| formula | system | functional | remark | electron affinity (from the bulk band edge, mean of both faces) [eV] |
|---|---|---|---|---|
| vacuum-separated HfO2 (111) slab containing 3 cation planes and constructed from the nonpolar orthorhombic structure (space group Pbcn) | indices based on a 4.9 × 5.7 × 5.2 Å unit cell, bare surfaces | one-shot HSE06 on r²SCAN+rVV10 orbitals and geometries | not checked against measurements; it may have no barrier to the lower form; only metastable; the k-mesh can miss a band edge | 1.99 |